Formula	Symmetry	Case	Theory	Remark	Result
[Cu(C₄H₄NO₂)(H₂O)] species in an aqueous medium	-	linear, singlet, ligand bound by 1 amide N; ligand, in any protonation state: succinimidate	ωB97M-V/SMD//B3LYP-D4 with 12 explicit outer waters	-	total charge on the outer waters from IAO population analysis 0.01 e
*CH₂OH → *CHOH + *H on t-WSi₂(112) (tetragonal phase, Si-terminated)	-	-	harmonic transition-state theory on RPBE//rev-vdW-DF2	the surface itself rearranges	log₁₀(k_−1/s⁻¹), reverse step, per site with θ = 1 for each reacting adsorbate, T = 300 °C 1.5
the aqueous cleavage of the Si-O bond of Si(OSiH3)3-OSiH3 (a cluster model of SiO2) by acid hydrolysis with H3O⁺	-	3 further explicit waters, etchant at 1 mol/L, associative path	ωB97M-V/C-PCM//B3LYP-D4	this method missed its lab check; probably too high, as the hydronium must stay beside the bond	G_rel of the reactant complex (RC) at 25 °C, with the infinitely separated reactants set to zero 50.5 kJ mol⁻¹; relative free energy ΔG of the adduct IM1 at 25 °C (separated reactants taken as zero) 109.3 kJ mol⁻¹; TS2 free energy referenced to the free reactants (H-transfer step, T = 25 °C) 103.9 kJ mol⁻¹; ΔG of the second intermediate vs. separated reactants (adduct, 25 °C) 89.3 kJ mol⁻¹; relative Gibbs energy of TS3 (Si-O scission, 25 °C, separated reactants = 0) 93.4 kJ mol⁻¹; Gibbs free energy of the product complex relative to the separated reactants at 25 °C 69.8 kJ mol⁻¹
amorphous HfO₂ with 6.7 OH/nm²	-	bis(ethylcyclopentadienyl)ruthenium adsorbed on a full inhibitor layer of butylphosphonic acid (bound by BuPO3H2 + OH* → PC4H10O3* + H2O; 3.3 per nm²), less one molecule per cell,, surface cell area 1.19 nm²	HSE06-D3(BJ)//r2SCAN+rVV10	not checked against measurements; one patch of a glass that a learned potential made	molecular E_ads, negative for exothermic adsorption -1.36 eV
In-Ga-Zn oxide (amorphous, 3:2:1 metal atomic ratio)	-	Zn atom (bonded to 5 O; 3.98 Å from the defect) at interstitial H (charge -1; as H on metal; nearest metals In at 1.7 Å, In at 2.0 Å, Ga at 2.6 Å, Ga at 2.7 Å and Ga at 3.5 Å)	r2SCAN	such values missed their lab check; a learned potential made the glass; usually not the lowest form at this charge; the sign means little, as η is near 1	⁶⁷Zn quadrupolar coupling constant C_Q 28.2 MHz; ηQ 0.99
hexagonal niobium disilicide	No. 180	point defect Cl_Si	r2SCAN + defect scattering theory	not checked against measurements	direction-averaged residual resistivity per atomic percent in the dilute limit 37.2 μΩ cm per at.%; specific residual resistivity along the a axis (dilute limit) 40.0 μΩ cm per at.%; c-axis residual resistivity per atomic percent in the dilute limit 31.6 μΩ cm per at.%
non-crystalline InGaZnO₄	-	O atom (bonded to 1 In, 1 Ga and 1 Zn; 3.72 Å from the defect) at an O vacancy (charge 0; the missing O was bonded to 1 In, 1 Ga and 1 Zn; nearest metals Zn at 1.6 Å, Ga at 1.9 Å, In at 1.9 Å, Ga at 2.6 Å and Ga at 3.0 Å)	r2SCAN	not checked against measurements; a learned potential made the glass; with the core hole its sign may differ	initial-state oxygen 1s core-electron binding energy minus its mean value in the film without defects -0.60 eV; initial-state oxygen 1s core-electron binding energy minus that of the same atom without the defect -0.09 eV
In-Ga-Zn oxide (amorphous, 1:3:2 metal atomic ratio)	-	O atom (bonded to 1 In and 3 Zn; 3.07 Å from the defect) at an O vacancy holding one H (charge -1; as H on metal; the missing O was bonded to 2 Ga and 1 Zn; nearest metals Zn at 1.9 Å, Ga at 2.0 Å, Ga at 2.7 Å, Ga at 3.2 Å and In at 3.4 Å)	r2SCAN	such values missed their lab check; a learned potential made the glass; metals trap two of the electrons, and in HSE06 such forms are almost never as stable as charge +1	NQCC C_Q for ¹⁷O 2.00 MHz; ηQ 0.48
hydrogenated amorphous silicon carbonitride (a-SiCN:H, 21 at.% H, Si₄₆N₃₂C₂₆H₂₈ cell)	-	reaction Si-H + HF → Si-F + H2 of one molecule with one Si-H bond, at one 1.49 Å bond picked as typical, with the attacked Si bonded to H at 1.49, N at 1.87, C at 1.88 and C at 1.98 Å, and the leaving H to 1 Si	PBE0-D3(BJ) on r2SCAN+rVV10 geometries	not checked against measurements; the glass is a bond-switching model; this glass's gap and easiest reactions may be those of defects	reactant complex energy with respect to the isolated molecule and the empty glass -0.44 eV
β-silicon nitride	-	point defect Cr_Si, ground-state configuration in each charge state	HSE06	not checked against measurements	V_rel (q = -2, EF = VBM) 11.4 Å³; V_rel (q = -2, EF = CBM) 7.0 Å³
Co(CO)(NO)* → Co(NO)* + CO* on Co/Si-terminated CoSi(100)	-	-	rev-vdW-DF2	this method missed its lab check	Ea from the adsorbed reactant 0.39 eV
AlN(10-10), with one NH2 on each top Al and one H on each top N, after replacing 1.1 NH2 per nm² by Cl	-	reaction NH2(surface) + HCl(g) → Cl(surface) + NH3(g), 0.93 nm² supercell	r2SCAN+rVV10	not checked against measurements	ΔEr averaged over coverage from 0 to this value -1.04 eV
thermal atomic layer deposition of Mo on Mo(321) using Mo((CH₃)₃CN)2(N(CH₃)₂)2 followed by B₂H₆	-	doses: 10 Pa for 2 s then 100 Pa for 10 s, with 5 s purges	a mean-field microkinetic model on rev-vdW-DF2 (worse than guessing on published processes)	this model missed its lab check; every site acts as a step edge in the model; the model has no sink for the precursor's carbon, so any that stays limits growth; saturation is unsure, as dense layers rebuild the surface; no growth of Mo, with solid BN favoured; that may be false, as this functional puts deposition too far uphill	net growth per cycle (GPC) of Mo at 100 °C 0.00 atoms/nm²
one Mg adatom on free-standing monolayer h-BN with a tetravacancy (one N and its three neighbours removed) whose 6 rim atoms each hold one H	-	transition-state structure for through-plane migration across the sheet	r2SCAN+rVV10	-	out-of-plane distance from the centre plane of the sheet 0.00 Å; electrons lost by Mg according to Bader charge analysis 0.51 e; Mg magnetic moment (Hirshfeld) 0.00 μ_B; total magnetic moment 0 μ_B; shortest Mg-N distance 2.23 Å; energy penalty for distorting the sheet 0.91 eV
Cu self-diffusion along the coincidence interface of Cu(111) with Al-terminated α-Al2O3(0001)	-	surface cell ratio 13:4, misorientation 13.9°, ε1 = -4.2% and ε2 = -4.2% in Al₂O₃	RPBE	the same calculation in r2SCAN missed its lab check; an idealized interface; the cell's two interfaces act on each other across the thin layer	diffusion barrier of the Cu vacancy along [1̄01] 1.09 eV; diffusion barrier of the Cu vacancy along [12̄1] 1.09 eV
interstitial H in amorphous In-Zn-O with an In/Zn atomic ratio of 1/3	-	sample #6, 153 atoms	HSE06 (relaxed in HSE06)	a learned potential made the glass; the activation energy is too high, to judge by measurements	migration energy for long-range transport measured from the global-minimum site, charge state +1 1.56 eV
cubic cobalt disilicide	No. 225	freestanding NW (wire axis ∥ [110], D = 1.63 nm), wire stoichiometry Co₂₁Si₄₂, 63 atoms in the 1D unit cell	r2SCAN	-	DOS at EF 0.372 states/(eV atom)
the gas-phase ligand exchange TaCl5 + BH3 → TaHCl4 + BH2Cl	-	-	PW6B95-D3(BJ)//ωB97X-D3(BJ)	not checked against measurements	H(products) − H(reactants) at 298 K 21.9 kJ mol⁻¹
gaseous Ir(O2CH)	-	name: (formato)iridium	ωB97M-V without VV10//ωB97X-D3(BJ)	a ground state's spin is unsure	net dipole moment 1.31 D
Gd-doped monoclinic Hf₀.₅Zr₀.₅O₂ (P21/c) with Gd on 6.25% of cation sites and charge-compensating vacancies on 1.56% of O sites	-	polar-phase (001) in-plane lattice, ε∥ = -3%, this phase in its lowest-energy epitaxial orientation, single quasirandom Hf₁₅Zr₁₅Gd₂O₆₃ supercell	r2SCAN+rVV10	-	volume per cation site 33.82 Å³; (σxx + σyy)/2 with z along the plane normal, tensile positive -14.4 GPa
OH-terminated α-cristobalite SiO₂(101) bearing 4.9 single Si–OH groups per square nanometer	-	Si atom (in C4H12NSi; bonded to 2 H and N, and to O of the surface) of the adsorbed product of the step O-H* + SiH2(NHtBu)2 → O-SiH2(NHtBu)* + tBuNH2, 0.61 nm⁻² coverage	HSE06 ΔSCF on r2SCAN+rVV10 geometries	its lab check passed, but had no case like this; the product may have lower forms	Si 2p3/2 XPS binding energy referred to the vacuum level of the surface before adsorption and calibrated to a single measured peak 107.43 eV; Si 2p3/2 chemical shift referenced to the substrate's own Si 2p3/2 line -1.26 eV
cubic IrAl intermetallic	No. 221	unsupported 0.64-nm-thick nanosheet with (110) faces, made, slab of 3 atomic layers, ordered Cl adlayer (7.9 atoms/nm²) on the top surface, 300 K, transport along [11̄0]	RPBE on rescaled r2SCAN geometries	not checked against measurements; the adsorbed atoms are so close that they probably repel and overlap	ballistic conductance per unit width for a Fermi level shift of -0.2 eV 3.69 G₀/nm; ballistic conductance per unit width for a Fermi level shift of -0.1 eV 3.71 G₀/nm; ballistic conductance per unit width for a Fermi level shift of +0.1 eV 3.06 G₀/nm; ballistic conductance per unit width for a Fermi level shift of +0.2 eV 2.88 G₀/nm
diamond cubic Si	Fd-3m	Te on Si's site next to a vacancy of Si, charge -1, spin 1/2, about Cs symmetry, nucleus: Si with 4 Si at 2.36 to 2.39 Å, 4.05 Å from the atom with the most spin, mean of 2 alike	HSE06	the isotropic part lacks core polarization	isotropic HFCC of ²⁹Si -25.8 MHz; axial component b of the ²⁹Si hyperfine tensor (A∥ = a + 2b) -3.99 MHz
a free-standing (100) film of 6 cation layers cut from polar orthorhombic (Pca21) Hf0.5Zr0.5O2	-	polar axis c, Hf and Zr in alternate planes, with 1 × (3 O replaced by 2 N) on each face per 26 Å² cell	HSE06 on r2SCAN+rVV10 geometries	not checked against measurements; the k-mesh can miss a band edge	electron affinity E_vac − EC (bulk EC, surface with positive bound polarization charge) 3.03 eV; electron affinity (EA) based on the bulk conduction band edge, on the face with negative polarisation charge 3.30 eV
Ru(0001) slab with an adatom	-	reaction Ru* + 3 Hacac(g) → Ru(acac)3(g) + 1.5 H2(g) at the added Ru atom (originally bonded to 3 Ru), 1.57 nm² supercell	rev-vdW-DF2//r2SCAN+rVV10	not checked against measurements; its electronic state is in doubt	overall reaction energy per removed atom -0.57 eV
amorphous In-Ga oxide (In:Ga = 1:1)	-	Ga atom (bonded to 5 O; 3.86 Å from the defect) at an O vacancy (charge +2; the missing O was bonded to 4 In; nearest metals In at 2.1 Å, In at 2.2 Å, In at 2.5 Å, In at 2.7 Å and Ga at 3.7 Å)	HSE06 on r2SCAN geometries	such values missed their lab check; a learned potential made the glass	⁷¹Ga quadrupole coupling C_Q (eQV_zz/h) -13.6 MHz
hexagonal gallium nitride	-	F_N-As_N associate, charge +2, atom: As with 4 Ga at 2.23 to 2.28 Å, part of the defect	HSE06 ΔSCF on r2SCAN geometries	such values missed their lab check	ΔEB(As 3d) relative to As_Ga (q = +2) -4.17 eV
TS1 for Si–N bond cleavage in Si(NH₂)₃–NH₂ (silicon nitride cluster model) by H₂PO₄⁻ in water	-	3 further explicit waters, etchant at 1 mol/L, associative path; at this point: Si-O forms	B3LYP-D4/C-PCM	-	distance between the central Si and the leaving N 1.703 Å; unsigned wavenumber of the imaginary mode 119 cm⁻¹; forming Si–O bond distance 2.267 Å; ∠(incoming group···central atom–leaving group) 80 °
aqueous [Ru(C8H5O4)(OH)(H2O)4]⁺	-	octahedral, doublet, ligand bound by 1 carboxyl O, protonated at carboxyl O; ligand, in any protonation state: phthalate	ωB97M-V/SMD//B3LYP-D4 with no outer waters	-	net atomic charge of ruthenium from intrinsic atomic orbitals 1.34 e; intrinsic atomic orbital charge on the phthalate ligand -0.52 e; IAO charge per coordinated H2O (avg.) 0.16 e; hydroxo ligand charge q(OH) from IAO population analysis -0.47 e; net atomic charge of the most positive H from IAO population analysis 0.447 e; Nα − Nβ on Ru 0.86
bare Cu(111) slab	-	one impact of a neutral 15 eV Ar atom, incident perpendicular to a 0 K slab, targeted 0.1 Å from the middle of the widest opening between the top atoms, undeflected path passing 1.36 Å from one top Cu atom and 1.47 Å from another, depths positive below and negative above the uppermost host atom	r2SCAN molecular dynamics	one trajectory, not a mean	projectile depth at 1.3 fs -3.74 Å; projectile depth at 8.9 fs -3.09 Å; projectile depth at 16.6 fs -2.44 Å; projectile depth at 24.5 fs -1.79 Å; projectile depth at 33.3 fs -1.16 Å; projectile depth at 37.8 fs -0.92 Å
reaction CoCl₂(OH₂)(g) + e⁻ → CoCl(OH₂)⁻(g, weakly bound fragment complex) + Cl(g)	-	-	B2GP-PLYP-D3(BJ)//ωB97X-D3(BJ)	not checked against measurements; a ground state's spin is unsure	thermochemical reaction threshold ΔE(0 K) 3.20 eV
Pca2₁ HfO₂ with Ga on 12.5% and Ta on 12.5% of the cation sites	-	no applied stress, random alloy modelled by one Hf₂₄Ga₄Ta₄O₆₄ SQS, single-domain, axis convention: 1 the longest axis, 3 parallel to P on the fluorite-referenced branch	r2SCAN+rVV10	not checked against measurements	C11 268 GPa; C22 375 GPa; C33 392 GPa; C23 127 GPa; C13 71 GPa; C12 94 GPa